| crystal | space group | case | method | remark | defect formation enthalpy ΔH<sub>f</sub> [eV] |
|---|---|---|---|---|---|
| ZrNb3C4 | R-3m | neutral B interstitial, 32-atom cell, from the pure elements | revTPSS | doubtful: it includes the strain energy of another functional's geometry | 3.08 |
| MgZn<sub>5</sub>O<sub>6</sub> | P3m1, no. 156 | neutral antisite Mg on the Zn sublattice (site 5 of 5), supercell size: 36 atoms, reference: pure elements | SevenNet-l3i5 (machine-learned potential) | - | -2.39 |
| wurtzite silicon carbide | - | neutral antisite C on the Si sublattice, 36-atom simulation cell, Si-rich chemical potentials | DFT (r2SCAN) | doubtful: it includes the strain energy of another functional's geometry | 4.65 |
| Cd3SSeTe | P3m1 | neutral tellurium-on-sulfur antisite, -1.5% biaxial epitaxial strain on (0001) (ordered-phase indexing), 24-atom simulation cell, elemental phases as reference | DFT (PBEsol) | - | 0.56 |
| TiPt<sub>3</sub>SSe<sub>7</sub> | Pm, no. 6 | neutral antisite S on the Pt sublattice (next to 2 S and 4 Se), supercell size: 24 atoms, reference: pure elements | r²SCAN+rVV10 | doubtful: it includes the strain energy of another functional's geometry | 2.40 |
| Cd<sub>3</sub>MgSe<sub>4</sub> | R-3m, no. 166 | neutral native Mg interstitial, supercell size: 32 atoms, reference: pure elements | SevenNet-l3i5 (machine-learned potential) | - | 0.16 |
| TaNbCN | P3m1, no. 156 | neutral antisite C on the N sublattice, supercell size: 36 atoms, reference: pure elements | PET-OMat-S (machine-learned potential) | - | 0.93 |
| Sn<sub>2</sub>SSe<sub>2</sub>Te | P3m1, no. 156 | neutral missing S atom, supercell size: 24 atoms, reference: pure elements | revPBE+D3(BJ) | doubtful: it includes the strain energy of another functional's geometry | 1.24 |
| H-phase Ti<sub>2</sub>AlC | - | neutral missing Ti atom, supercell size: 32 atoms, reference: pure elements | DFT (r2SCAN) | - | 5.83 |
| Al<sub>3</sub>PAs<sub>2</sub> | P3m1, no. 156 | neutral Li at an interstitial site, supercell size: 24 atoms, reference: pure elements | WC | - | 0.29 |
| monoclinic ordered In0.5Ga0.5AlO3 | #8 | V_O[0] (next to 2 Al, 1 Ga and 1 In), 30-atom cell, μi = μi(pure element) | MACE-MPA-0 (machine-learned potential) | - | 4.89 |
| TaMoN2 | P-3m1 | neutral C interstitial, 36-atom cell, from the pure elements | DFT (PBE) | - | 4.06 |
| Sc<sub>2</sub>SeTe<sub>2</sub> | - | neutral missing Te atom (6-fold site) in a sheet, supercell size: 35 atoms, reference: pure elements | DFT (PBEsol) | - | 3.27 |
| Ge<sub>4</sub>SnSiN<sub>8</sub> | R3m, no. 160 | neutral missing Ge atom (4-fold site), supercell size: 28 atoms, reference: pure elements | MACE-MPA-0+D3(BJ) (machine-learned potential) | - | 6.61 |
| TaWSSe<sub>3</sub> | P3m1, no. 156 | neutral missing S atom, supercell size: 24 atoms, reference: pure elements | optB88-vdW | - | 3.68 |
| Ba2PtAuAs2 | P-6m2 | neutral Au-on-Pt antisite, 24-atom cell, from the pure elements | PET-OMAD-S (machine-learned potential) | - | 0.06 |
| MgCd3HgTe5 | Imm2 | neutral Cd vacancy (site 2 of 3), 30-atom cell, from the pure elements | r²SCAN+D3(BJ)-ATM | doubtful: it includes the strain energy of another functional's geometry | 3.34 |
| ZrHfN<sub>2</sub> | P4/mmm, no. 123 | neutral missing N atom (next to 4 Hf and 2 Zr), supercell size: 32 atoms, reference: pure elements | DFT (PBEsol) | - | 3.55 |
| TaMoSSe3 | P3m1 | neutral Mo vacancy, 24-atom cell, from the pure elements | PET-MAD-S 1.6 (machine-learned potential) | doubtful: it includes the strain energy of another functional's geometry | 5.25 |
| Sc<sub>3</sub>InN<sub>4</sub> | R-3m, no. 166 | neutral missing Sc atom (site 2 of 2), supercell size: 32 atoms, reference: pure elements | DFT (PBEsol) | - | 9.79 |
| chalcopyrite magnesium silicon nitride | - | neutral missing N atom, supercell size: 32 atoms, reference: pure elements | MACE-MPA-0 (machine-learned potential) | - | 4.53 |
| CsSbP<sub>2</sub>O<sub>8</sub> | P-3, no. 147 | neutral missing O atom (4-fold site), supercell size: 36 atoms, reference: pure elements | DFT (r2SCAN) | - | 4.12 |
| tetragonal lead titanate | P4mm, no. 99 | neutral missing Ti atom, supercell size: 30 atoms, reference: pure elements | DFT (PBEsol) | - | 13.17 |
| TaNbP2O10 | P4mm | neutral Ta-on-P antisite, 28-atom cell, from the pure elements | DFT (r2SCAN) | - | -0.52 |